Computed values

* monoclinic Sn3VN (C2/m, monoclinic): r²SCAN (remark: doubtful: the cells may differ in a second way, such as a distortion that only some of them made, so their differences needn't come from the stated change) density 6.528 g/cm³, mean distance to the nearest neighbour 2.314 Å, lattice constant a 9.408 Å, lattice constant b 8.771 Å, lattice constant c 6.285 Å, β of the conventional cell 124.3 °
* orthorhombic MgInH5 (Immm, orthorhombic): MS0 volume 12.0 Å³ per atom